With r2SCAN+rVV10 shifted to the HSE06 gap, we obtain for PuHCl (space group R-3m) a n∞ of 2.72, a high-frequency dielectric constant of 7.40, a refractive index at a wavelength of 589 nm of 2.34, a double refraction at long wavelengths of 0.631, a birefringence (λ = 589 nm) of 0.104 and a direct-transition absorption onset at α = 1 × 10⁴ cm⁻¹ of 1.56 eV.
Calculations on CGa6Ta10 (space group P-31m) with DFT (r2SCAN) yield an ε1 at 633 nm of 11 and an imaginary part of the dielectric function at 633 nm of 25.
Calculations on SrAg3In9 (space group C2/m) with DFT (r2SCAN) yield a ΔEf of -0.1 eV/atom.
Calculations on Li3Se6Tb2Tm (space group C2/m) with DFT (r2SCAN) (remark: 4f levels left out) yield an energy above hull (E_hull) of 1 meV/atom and a density of 5.90 g/cm³.
With DFT (r2SCAN), we obtain for BiCuO(AsO4) (space group P-1) an average volume per atom of 14 Å3/atom.
Calculations on AgCsLa2S4 (space group Cmcm) with r2SCAN+rVV10 yield an average electron effective mass of 0.91 m_e.
With DFT (r2SCAN), we obtain for Zr8Pd3Ag (space group P4/mmm) a mean Zr Bader volume of 18.1 Å3, a mean Pd Bader volume of 23.4 Å3 and a mean Ag Bader volume of 24.3 Å3.
Calculations on M'-terbium tantalate with r2SCAN shifted to the HSE06 gap yield an index of refraction at 589 nm for light polarized 15° from the c-axis of 2.02, a nb(589 nm) of 2.05 and a real part of the refractive index at 589 nm with the electric field 22° off the a axis of 2.15.